{"compound": "Y2Te5", "space_group": "Cmcm", "system": "(010) surface plane", "method": "the study of adsorption in HSE06+D4 (starting from r2SCAN+rVV10's structures)", "E_ads of CO (HSE06+D4) [eV]": -0.12}
{"compound": "Be2MgP2", "space_group": "P-3m1", "system": "(0001) surface plane", "method": "the study of adsorption in HSE06+D4 (starting from r2SCAN+rVV10's structures)", "E_ads of CO (HSE06+D4) [eV]": -0.97}